Calculated properties

Formula, Case, Method, EA [eV]
Sc2SeTe2, 2D sheet, GGA-PBE, 4.91